Task: estimate the HSE06-D3(BJ)//r²SCAN+rVV10 result for the reaction O-H* + (O)2GaMe* → (O)3Ga* + CH4 (later ligand exchange; following O-H* + GaMe3 → O-GaMe2* + CH4 and then O-H* + O-GaMe2* → (O)2GaMe* + CH4; the grafted Ga is bonded to two O of the surface) on OH-terminated amorphous SiO2 (4.1 OH/nm²) (1.45 nm² surface cell) (remark: r2SCAN+rVV10 missed its lab check on barriers; may be largely strain; one patch of a glass that a learned potential made).
Answer: activation energy E_a 2.39 eV and reverse activation barrier measured from the adsorbed final state 1.11 eV

Q: What does r²SCAN ΔSCF on r²SCAN+rVV10 geometries give for a surface Ru atom (bonded to O and 9 Ru, and to C of the adsorbate; 1.1 Å below the adsorbate-free surface's top heavy atom) beside reacted CF2 (split into CF (on Ru) and F (on Ru)) on Ru(0001) with one hcp-bound O atom per four top-layer Ru atoms (2×2 periodicity) (θ = 0.99 nm⁻²) (remark: its lab check passed, but had no case like this; other products may be lower)?
A: The Ru 3d5/2 core-level binding energy (CLBE, Fermi-level reference, aligned to one measured peak) is 280.12 eV, the Ru 3d5/2 chemical shift referenced to the substrate's own Ru 3d5/2 line is 0.12 eV, the Ru 3d5/2 initial-state shift vs. the substrate line is 0.14 eV and the final-state (screening) contribution to the Ru 3d5/2 binding energy shift from the substrate line is -0.02 eV.

Q: What does r²SCAN with a full core hole give for an O atom (of a hydroxyl; neighbours Ga at 1.88 Å (which has 4 O), In at 2.18 Å (5 O); H at 0.988 Å; 0.99 Å from the defect) at interstitial H (charge +1; as a hydroxyl; nearest metals Ga at 2.3 Å, In at 2.8 Å, In at 2.9 Å, In at 3.2 Å and In at 3.3 Å) in InGaZnO4 (amorphous, low density, 5.53 g/cm³) (remark: such values missed their lab check; a learned potential made the glass)?
A: The ΔE_onset (O K-edge XAS, relative to the same atom without the defect) is 1.80 eV and the centre-of-gravity shift of the O K-edge absorption spectrum with respect to the same atom in the defect-free cell is 0.94 eV.

Task: estimate the r²SCAN+rVV10 result for the reaction H(g) → H(surface) on initially bare Si(100), with buckled dimers (p(2×2)), after adsorbing 13.5 H per nm² (1.18 nm² cell) (remark: this method missed its lab check on metals; a rebuilt layer, which a real surface needn't reach).
Answer: mean reaction energy between zero coverage and this coverage -2.89 eV

Q: What does r²SCAN + T-matrix and Boltzmann transport give for an Ag atom occupying a Si lattice site (Ag_Si) in 3C-SiC (neutral defect with 3 unpaired electrons, concentration 1 × 10²⁰ cm⁻³) (remark: this method missed its lab check; leaves out scattering by the defect's spin or reorientation; may not be converged in the phonon mesh)?
A: The LTC at room temperature with a 20 nm boundary MFP is 29.9 W m-1 K-1, the LTC at room temperature with a 100 nm boundary MFP is 65.4 W m-1 K-1 and the LTC at room temperature with a 1000 nm boundary MFP is 104 W m-1 K-1.

Q: What does HSE06 ΔSCF on r²SCAN+rVV10 geometries give for a Hf atom (bonded to 4 Cl, and to 2 O of the surface) of intact adsorbed HfCl4 on hydroxyl-covered monoclinic HfO2(-111) with OH densities of 2.3 nm⁻² (terminal) and 2.3 nm⁻² (bridging) (θ = 0.76 nm⁻²) (remark: its lab check passed, but had no case like this; partly dissociated, with a bond stretched by over 18%; its calibration, in a metal, may not carry over; at best metastable, as a reacted form is lower; a bond of the surface opens; less sure for a transition metal in a compound)?
A: The Hf 4f7/2 core-electron binding energy (CEBE) from the adsorbate-free substrate's vacuum level on a scale anchored to one measured line is 22.03 eV.

Task: estimate the PBE0-D3(BJ)//ωB97X-D3(BJ) result for the gas-phase dissociation SnH2(NHMe2) → SnH2 + HNMe2 (remark: not checked against measurements).
Answer: bond dissociation energy at 0 K 1.07 eV

Q: What does DFT (r2SCAN) give for S trapped at a vacancy in Mo in Im-3m (vacancies in equilibrium, under 1 bar of S2, if no compound forms) (remark: not checked against measurements)?
A: The log10 of the sulfur solubility (atoms per host atom) at 100 °C is -14.3, the log10 of the sulfur solubility (atoms per host atom) at 400 °C is -9.3 and the log10 of the sulfur solubility (atoms per host atom) at 800 °C is -7.0.

Q: What does rev-vdW-DF2 give for the band of the antisymmetric N-H stretch of hydrogen-bonded NH2 bonded to N (mixed with the N-H stretch of NH bonded to Mo and N; one mode per cell) at the reacting site after the step N-MoF5* + N2H4 → N-MoF4(NHNH2)* + HF (earlier: MoF6 binds at N-H and loses F as HF; one surface proton had also moved) on β-Si3N4(0001) with surface densities of 6.0 nm⁻² for NH2 and 6.0 nm⁻² for NH (cell area 1.5 nm²) (remark: the product may have lower forms)?
A: The d_avg of the bonds involved in the stretching mode is 1.026 angstrom.

Q: What does PBEsol on r²SCAN geometries give for Rh dissolved in NiAl in Pm-3m (chemical-potential range limited by precipitation of the pure elements or by vacancies forming spontaneously, without other compounds as competing phases) (remark: the same calculation in r2SCAN missed its lab check; this route is in doubt)?
A: The Q (V_Al mechanism, equilibrium, Ni-rich, from the most stable site) is 3.27 eV and the equilibrium activation energy for diffusion by the Al vacancy mechanism, relative to its most stable site (Al-rich limit) is 6.63 eV.

Task: estimate the TASK result for a Si vacancy (V_Si) near the interface of a coherent Si0.75Ge0.25 film on Si(001) (2.1 Å into the Si0.75Ge0.25 from interface 1, site bonded to 4 Si) (remark: one site in one model; one charge is only metastable; a nearby site is lower; a lower state of another sort isn't counted; the same calculation in HSE06 missed its lab check).
Answer: +2/+1 CTL relative to the Si0.75Ge0.25 VBM -0.35 eV and +1/0 CTL relative to the Si0.75Ge0.25 VBM -0.34 eV

Q: What does r²SCAN+rVV10 give for Mg-Ta co-doped wurtzite GaN with 8.33% Mg and 4.17% Ta on the cation sites (unstressed, disorder represented by a single Ga42Mg4Ta2N48 quasirandom cell) (remark: this method missed its lab check)?
A: The ε_∞ perpendicular to c is 5.44 and the high-frequency dielectric constant parallel to the c axis is 5.62.

Task: estimate the ωB97M-V/SMD//B3LYP-D4 result for the second transition state in the aqueous cleavage of the Si-C bond of SiF3-CH(SiH3)2 (a cluster model of SiC or SiCO) by OH⁻ (3 further explicit waters, etchant at 1 mol/L, associative path; at this point: Si-C breaks).
Answer: WBI of the Si–C bond to the leaving group 0.08, IAO partial charge of the central Si 2.08 e and IAO partial charge of the leaving carbon atom -1.38 e

Task: estimate the HSE06 on r²SCAN geometries result for an O atom (bonded to 3 Ga; to 4 Ga without the defect; 3.34 Å from the defect) at an O vacancy holding one H (charge +1; as H on metal; the missing O was bonded to 2 Ga and 1 Zn; nearest metals Ga at 1.9 Å, Ga at 2.0 Å, Ga at 3.2 Å, Ga at 3.3 Å and Zn at 3.5 Å) in gallium zinc oxide (amorphous, 5 Ga per 1 Zn) (remark: such values missed their lab check; a learned potential made the glass).
Answer: ¹⁷O QCC (C_Q) -3.38 MHz

Task: estimate the rev-vdW-DF2 result for AlCpI adsorbed on Al/Sc-terminated Al3Sc(111).
Answer: d_min(Al_ads-Al_surf) 2.74 angstrom, shortest Al–Sc bond length between adsorbate and surface 2.99 angstrom, shortest I–Sc bond length between adsorbate and surface 2.98 angstrom, shortest I–Al bond length between adsorbate and surface 3.07 angstrom, r_max(Al–C), adsorbate-internal bonds 2.41 angstrom and longest C-C bond length in the adsorbate 1.44 angstrom

Q: What does r²SCAN+rVV10 give for a single ruthenium adatom on Cu(100) whose surface layer is a quarter Mg (remark: this method missed its lab check on metal adatoms; the adatom is metastable, as it's lower once it enters or rearranges the surface; the added element's arrangement is assumed)?
A: The adatom adsorption energy E_ads (gas-phase atom as zero, negative if bound) is -3.907 eV.

Q: What does PBEsol on r²SCAN geometries give for an Mo atom dissolved interstitially in amorphous Si4O5N2 (charge state 0, ground-state site in each structural model, averaged over models) (remark: not checked against measurements; a learned potential made the glass)?
A: The E_sol (ref. bulk Mo) is 3.88 eV and the solution energy relative to a free molybdenum atom is -3.24 eV.

Task: estimate the r²SCAN on PBEsol geometries result for antisite disorder in NiSi2 in Fm-3m (long-range order parameter 0.50, where 1 is ordered and 0 random) (remark: a cell changed shape, which a film might not allow; not fully relaxed).
Answer: density of states at the Fermi level 0.32 states/(eV atom) and energy per atom relative to the perfect crystal 0.234 eV/atom

Task: estimate the r²SCAN+rVV10 result for rock salt Ga0.75Sc0.25N with Y on 4.17% of the cation sites (stress-free, one quasi-random Ga34Sc12Y2N48 cell).
Answer: average volume per cation 20.21 Å³